A 2D sheet of MoSSe was studied in CHGNet 0.3.0 (machine-learned potential) (remark: without LO-TO splitting), where its highest zone-center phonon equals 380 cm-1.
Within PET-OMat-S (machine-learned potential), BiAlNi$_6$ (space group Pmm2, no. 25) (remark: without LO-TO splitting) is found to have a highest zone-center phonon of 297 cm-1.
Within LDA, β′-AgZn (space group Pm-3m) (remark: without LO-TO splitting) is found to have a highest zone-center phonon of 170 cm-1.
Within SevenNet-l3i5 (machine-learned potential), PtCo$_5$Fe$_6$ (space group Pmmm, no. 47) (remark: doubtful: it relaxed to a cell whose proportions differ from the given one's by over 8%; without LO-TO splitting) is found to have a highest zone-center phonon of 328 cm-1.